Simulation summary

compound & system & theory & remark & energy of the solute at its most stable segregation site minus that on a substitutional site in bulk TiN [eV] \\
\hline
O substituting for N at the Σ5 (310)[001] symmetric tilt grain boundary in rock-salt TiN & one solute atom per 0.57 nm² & RPBE & not checked against measurements & -0.57 \\